{"compound": "freestanding (110)-oriented HfO2 thin film 8 cation layers thick, cut from the ferroelectric orthorhombic Pca2_1 phase", "system": "polar axis [001], replacements of 3 O by 2 N, 1 per side per 36 Å² cell", "method": "LDA on r²SCAN+rVV10 geometries", "remark": "not checked against measurements", "surface energy σ (mean of both faces, relative to the crystal and free NH3 and H2O at 0 K) [J/m^2]": 3.9, "E_rel w.r.t. bulk monoclinic P21/c, NH3(g) and H2O(g) at 0 K [meV per cation]": 1154.7, "bulk energy of the parent phase with respect to monoclinic P21/c bulk [meV per cation]": 48.6, "E_sub per 2 N replacing 3 O (bare film reference, NH3 source, H2O by-product, negative if favorable) [eV]": 4.583, "vacuum-level difference ΔE_vac between the two sides (absolute value) [eV]": 0.01}
{"compound": "unsupported (010) nanosheet comprising 6 cationic layers of antipolar Pbca-ZrO2", "system": "indexed with a = 10.1 Å, b = 5.3 Å, c = 5.1 Å, 2 × (O → 2 F) per 51 Å² surface cell on each side", "method": "r²SCAN on r²SCAN+rVV10 geometries", "remark": "not checked against measurements", "surface energy σ (mean of both faces, relative to the crystal and free HF and H2O at 0 K) [J/m^2]": -0.1, "E_rel w.r.t. bulk monoclinic P21/c, HF(g) and H2O(g) at 0 K [meV per cation]": 6.0, "bulk energy of the parent phase with respect to monoclinic P21/c bulk [meV per cation]": 39.8, "ΔE_rxn per O exchanged for 2 F (clean-slab reference, HF consumed, H2O formed, negative if favored) [eV]": -2.951, "vacuum-level difference ΔE_vac between the two sides (absolute value) [eV]": 0.00}
{"compound": "orthorhombic RhSi (rhodium silicide)", "space_group": "Pnma, orthorhombic", "system": "(111) slab, outer planes as cut: Si/Rh/Si2/Rh at depths of 0.0/0.2/0.3/0.4 Å, axes: 5.6 × 3.1 × 6.4 Å", "method": "RPBE//rev-vdW-DF2", "remark": "not checked against measurements", "surface energy σ (at mid-range chemical potentials) [J/m^2]": 1.5}
{"compound": "free-standing TiO2(100) (α-PbO2-type parent phase, Pbcn, No. 60, thickness of 10 cation layers)", "system": "indices in the a, b, c = 4.5, 5.5, 4.9 Å setting, adsorbate-free", "method": "PBEsol on r²SCAN+rVV10 geometries", "remark": "not checked against measurements", "surface energy σ (mean of both faces) [J/m^2]": 1.3, "vacuum-level difference ΔE_vac between the two sides (absolute value) [eV]": 0.00}